First-principles data

| Crystal | Symmetry | Case | Method | Remark | Result |
|---|---|---|---|---|---|
| substitutional In at a site 4.3 Å below the Rh(111) surface | - | - | rev-vdW-DF2 | this method missed its lab check on pure metals | E$_{subst}$ for In replacing Rh, with μ(In) = E(InH$_{3}$, gas) − (3/2)E(H$_{2}$, gas) and μ(Rh) = E(solid Rh) per atom -2.14 eV |
| amorphous Al2O3 with 7.2 OH per nm² | - | MoCl5 adsorbed on a full inhibitor layer of HCOOH (bound by HCOOH + OH* → CHO2* + H2O; 4.5 per nm²), 1.11 nm² cell, gas at 10 Pa | transition-state theory on r2SCAN+rVV10 | not checked against measurements; one patch of a glass that a learned potential made; the slab has a lower form; with estimated vibrations | log10 of the fractional coverage of physisorbed or chemisorbed intact molecules in equilibrium with the gas at 400 °C, not counting reactions -4.5 |
| monoclinic ZrO2 | P21/c | interstitial F next to interstitial H, charge -1, spin 1/2, about C1 symmetry, nucleus: Zr with 7 O at 2.06 to 2.28 Å, 3.34 Å from the atom with the most spin | HSE06 hybrid DFT | hardly checked against measurements for such a metal; this charge is never the stable one; much of the isotropic part may be the PAW potential's error; the isotropic part is numerically unsure by about 3 MHz; the orbital term is left out, and may be large; the isotropic part lacks core polarization | smallest-magnitude principal value of the ⁹¹Zr hyperfine tensor 5.21 MHz; ⁹¹Zr principal hyperfine coupling constant of intermediate magnitude 8.07 MHz; ⁹¹Zr hyperfine interaction tensor eigenvalue of greatest magnitude 9.10 MHz |
| reactant complex of the gas-phase ligand exchange SiH3N(CH3)2 + Al(N(CH3)2)3 → SiH2(N(CH3)2)2 + AlH(N(CH3)2)2 | - | total electron spin 0 | ωB97X-D3(BJ) | - | silicon–hydrogen distance for the bond that the reaction cleaves 1.49 Å; Si-H Mayer bond order (bond broken by the reaction) 0.93; aluminum–nitrogen distance for the bond that the reaction cleaves 1.90 Å; Al-N Mayer bond order (bond broken by the reaction) 0.75; distance between the Si and N atoms that become bonded in the reaction 2.17 Å; bond order (Mayer) of the Si–N bond formed on going from reactants to products 0.43 |
| ferroelectric LiTaO$_{3}$ | R3c, rhombohedral | $\mathrm{Na_{Ta}}$ | r2SCAN meta-GGA | this charge state isn't settled | sodium Bader net charge at a total defect charge of +4 0.89 e; sodium Bader net charge at a total defect charge of +3 0.89 e; sodium Bader net charge at a total defect charge of -1 0.86 e; sodium Bader net charge at a total defect charge of -2 0.87 e; sodium Bader net charge at a total defect charge of -4 0.86 e |
| clean Ru(0001) | - | tetrakis(tert-butoxo)hafnium adsorbed on a full inhibitor layer of acetic acid (bound by AcOH → C2H3O2* + ½ H2; 7.6 per nm²), supercell area of 1.57 nm² | r2SCAN+rVV10 | - | closest-contact distance r$_{min}$ from adsorbate H to inhibitor H 2.19 Å; height of the precursor Hf atom above the topmost heavy atom of the undisturbed layer 4.8 Å; net QTAIM (Bader) charge of the adsorbed species 0.01 e |
| Al(CH$_{3}$CH(CH$_{2}$)CH$_{3}$)(acac)* dissociation into Al(acac)* and CH$_{3}$CH(CH$_{2}$)CH$_{3}$* on Al/Sc-terminated Al$_{3}$Sc(111) | - | acac: acetylacetonate | optB88-vdW//rev-vdW-DF2 | the same calculation in rev-vdW-DF2 missed its lab check | forward activation barrier from the adsorbed reactant 1.19 eV |
| OH-terminated α-cristobalite SiO$_{2}$(101) with 4.9 single Si-OH groups per nm² | - | band of the antisymmetric C-H stretch of CH3 bonded to C (2 modes per cell) at the reacting site after the step O-H* + Si(nPr)Cl3 → O-Si(nPr)Cl2* + HCl, simulation cell of 1.6 nm² | r2SCAN+rVV10 | the product may have lower forms | average bond length for the stretching mode 1.094 Å; bond-parallel Cartesian force constant k$_{∥}$ between the two bonded atoms 29.7 eV/Å² |
| FSG (SiOF) with 7 at.% F (modeled as Si$_{36}$F$_{8}$O$_{68}$) | - | reaction Si-O + HCl → Si-Cl + H-O of one molecule with one Si-O bond, single representative site, Si-O length 1.6 Å, attacked Si coordination 3 O + 1 F, leaving O coordination 2 Si, Si-O-Si angle 136 deg, intact molecule beside the bond | r2SCAN+rVV10 | the glass is a bond-switching model | distance between the attacked Si and the leaving O 1.60 Å; interatomic distance from the attacked Si center to the Cl of the reacting molecule 3.23 Å; distance of the transferred hydrogen atom from the molecule's chlorine atom 1.30 Å; O(leaving)–H(transferred) distance 2.70 Å |
| amorphous In-Ga-Zn oxide (In:Ga:Zn = 1:1:4) | - | O atom (bonded to 1 Ga and 2 Zn; to 1 Ga and 3 Zn without the defect; 3.00 Å from the defect) at an O vacancy holding one H (charge +1; as H on metal; the missing O was bonded to 1 Ga and 2 Zn; nearest metals Zn at 1.9 Å, Ga at 1.9 Å, Zn at 2.3 Å, Zn at 3.5 Å and In at 3.6 Å) | HSE06 on r2SCAN geometries | such values missed their lab check; a learned potential made the glass | ¹⁷O C_Q 2.53 MHz |
| single Ru-for-Co substitution 2.1 Å under the mixed Al–Co termination of CoAl(110) | - | - | r2SCAN+rVV10 on rescaled rev-vdW-DF2 geometries | the same calculation in rev-vdW-DF2 missed its lab check on pure metals; the slab may have a lower magnetic state | substitution energy ΔE$_{sub}$ (Ru source: solid Ru, Co sink: bulk ferromagnetic Co) -0.20 eV; E$_{segr}$ from a like site at 4.1 Å depth to this site (negative if exothermic) 0.13 eV |
| gaseous Mo(allyl)⁻ | - | quintet, anion of: (allyl)molybdenum | ωB97M-V//ωB97X-D3(BJ) | a ground state's spin is unsure | electronic energy at spin multiplicity 7 referenced to multiplicity 5 0.20 eV |